crystal	symmetry	functional	electrons per atom (filled shells, Pd 4d)	band centre from the valence band top (filled shells, Pd 4d) [eV]	electrons per atom (filled shells, C 2p)	band centre from the valence band top (filled shells, C 2p) [eV]	electrons per atom (filled shells, N 2p)	band centre from the valence band top (filled shells, N 2p) [eV]
C11H16Cl3N5Pd	P-1, no. 2	r²SCAN+rVV10	8.7	-1.71	2.7	-5.35	3.8	-5.62